PtNiSi in P3m1, (11-20) surface, 7.8 Å film by DFT-PBE → surface energy 1.67 J/m2